Rh2CoCu3Ni2 (space group Fmm2)
functional: DFT (PBEsol)
remark: doubtful: it includes the strain energy of another functional's geometry
mixing energy relative to RhCo2Ni and RhCu2Ni in the Pmm2 structure: 41.66 meV/atom

magnesium orthostannate (010) (space group Pbam, No. 55), thickness t = 14.7 Å
functional: revTPSS
ionization energy: 6.71 eV

LuSi2 (space group P6/mmm), (11-20) surface, 8.2 Å film
functional: DFT (PBE)
work function φ: 3.97 eV

Al2GeI2, P_{Ge} defect in a sheet, substitution level 1/7
functional: DFT (PBE)
lattice constant a: 3.922 angstrom
thickness d from the bottommost to the topmost atom: 6.680 angstrom
average distance from the impurity site to the 6 nearest atoms: 2.549 angstrom
relative variation of the area per atom: -0.142 %

ordered In0.25Al0.75N (11-20) (space group P3m1, No. 156), thickness t = 8.0 Å
functional: DFT (PBE)
ionization energy: 5.31 eV

AuGaTe2 (space group R3m, No. 160)
functional: DFT (PBEsol)
lattice constant a: 4.449 angstrom
lattice parameter c: 21.11 angstrom
mass per unit volume: 7.186 g/cm3
avg. NN distance r_NN: 2.651 angstrom
shortest interatomic distance d_min: 2.598 angstrom

LaCo2C2 (space group I4/mmm, No. 139), neutral Va_{C} defect, simulation box of 25 atoms
functional: r2SCAN meta-GGA
mean density of states in a window of roughly ±0.4 eV centred on E_F: 0.439 states/eV per atom

dinickel boride (100) (space group I4/mcm, No. 140), thickness t = 4.9 Å
functional: PET-OMat-S (machine-learned potential)
E_surf: 2.59 J/m2

Y2TaNbO8 (space group C2, No. 5), neutral Nb_{Y} defect (site 2 of 2), simulation box of 24 atoms
functional: DFT (PBE)
total spin magnetic moment of the cell: 1.999 Bohr magnetons

K2NiF4-type barium orthostannate
functional: revTPSS
calculated E_g^dir: 3.631 eV

HfIr3 (111) (space group Pm-3m, No. 221), thickness t = 6.8 Å
functional: r2SCAN meta-GGA
remark: doubtful: it includes the strain energy of another functional's geometry
E_surf: 2.69 J/m2

Cd2Zn2S3Te (space group Pmm2, No. 25), neutral Va_{Zn} defect (next to 2 S and 2 Te), 32-atom simulation cell, with respect to the elemental phases
functional: SevenNet-l3i5 (machine-learned potential)
formation enthalpy: 1.82 eV

Cu2InAlO4 (space group Pnnm, No. 58)
functional: DFT (PBE)
calculated width of the largest electronic gap close to E_F: 0.989 eV
calculated highest occupied to lowest unoccupied eigenvalue gap: 0.989 eV

hafnium nitride iodide, neutral Va_{N} defect in a sheet, 24-atom simulation cell, biaxially strained in-plane by -2%
functional: revPBE
remark: doubtful
total spin magnetic moment of the cell: 0.005 Bohr magnetons
maximum atom-resolved spin moment: 0.001 Bohr magnetons

HfMoC (space group P31m, No. 157)
functional: DFT (PBEsol)
lattice constant a: 5.379 angstrom
lattice parameter c: 4.930 angstrom

GaAlPSb (space group P3m1), (11-20) surface, 8.2 Å film
functional: DFT (PBEsol)
calculated band gap: 1.17 eV